Computed values

transition-state theory on RPBE with r2SCAN+rVV10's prefactor run on single adatom of Mo on Cu(100) with one quarter of its top-layer sites taken by Ni (remark: not checked against measurements; functionals disagree on its spin; the added element's arrangement is assumed) finished: single-path hopping rate in the most favourable direction at 25 °C = 0.23 s⁻¹, single-path hopping rate in the most favourable direction at 100 °C = 100 s⁻¹, single-path hopping rate in the most favourable direction at 250 °C = 100000 s⁻¹, single-path hopping rate in the most favourable direction at 400 °C = 4.7e+06 s⁻¹